DFT results

- Cs$_{2}$AsF$_{5}$ (space group I4mm): DFT (r2SCAN) ΔE$_{f}$ -2.7 eV per atom
- GaAlBAs$_{2}$P (space group C2): DFT (r2SCAN) mean atomic volume 19 Å³/atom
- Ca$_{6}$Sn$_{2}$NS (space group Fm-3m), substitutional Al on the Sn site, 1 of 8 replaced: r2SCAN+rVV10 D(E) averaged from about 0.4 eV below to about 0.4 eV above E$_{F}$ 0.465 states/eV per atom
- ZrReS4, neutral Re-on-Zr antisite in a sheet, 36-atom cell: rev-vdW-DF2 calculated gap between the highest occupied and lowest unoccupied levels 0.000 eV